Simulation summary

Formula & Space group & Functional & Remark & Result \\
\hline
AlxGa1−xN (x = 0.75)/In0.0625Al0.6875Ga0.25N grown on GaN(0001) & - & HSE06 with spin–orbit coupling & - & electron barrier from the first layer into the second -0.319 eV; calculated first layer's gap 4.54 eV; calculated second layer's gap 4.21 eV \\
As2Te3 (201) with a Cu (100) overlayer, lattice match 2 & - & r2SCAN+rVV10 & this method failed a lab check: work of separation & work of separation 1.37 J/m² \\
ScTaO4 (110)/CuGaS2 (110) & - & r2SCAN+rVV10 with HSE06 band edges & - & valence offset (film less substrate) -3.00 eV; conduction offset (film less substrate) 0.611 eV \\
BaTiO3/LaGaO3 grown on BaTiO3(001) & - & a dielectric-dependent hybrid with spin–orbit coupling & this method failed a lab check: barrier for electrons & electron barrier from the first layer into the second 1.93 eV \\
ZnSe (110) with a NdPdBi (110) overlayer & - & r2SCAN+rVV10 & - & work of separation 0.757 J/m²; shortest distance across 2.66 Å; interface dipole -0.986 eV \\
Pnna BiTaO4(010) on P63mc ZnO(11-20) & - & r2SCAN+rVV10 & - & work of separation 1.08 J/m²; shortest distance across 2.04 Å; interface dipole -1.80 eV \\
BaMg2Bi2 (0001) with a Cu2ZnSiTe4 (001) overlayer & - & r2SCAN+rVV10 & - & work of separation 0.785 J/m²; shortest distance across 2.61 Å; interface dipole 0.299 eV \\
Cmcm VB(010) on Fm-3m TaN(100), fit 2 & - & r2SCAN+rVV10 & - & work of separation 3.49 J/m²; shortest distance across 2.04 Å; contact potential 1.10 eV \\
InOCl/HfS2 vdW heterojunction & - & HSE06 with r2SCAN's spin-orbit shift & - & calculated lower sheet's gap 2.01 eV; calculated upper sheet's gap 4.25 eV \\
AgI (110)/CuInSe2 (110) & - & r2SCAN+rVV10 with HSE06 band edges & - & valence offset (film less substrate) -0.457 eV; conduction offset (film less substrate) 1.08 eV \\
Cu2SnTe3 (101) with a Nb3Pt (111) overlayer & - & r2SCAN+rVV10 & - & work of separation 2.93 J/m²; shortest distance across 2.65 Å; contact potential -0.518 eV \\
Mn4Fe3Al & R-3m & r2SCAN & - & largest atomic moment 3.45 μB; magnetisation 1.46 T; size of the spin polarisation at Fermi level 12 %; lead of parallel spins over the best other order -82 meV per magnetic atom \\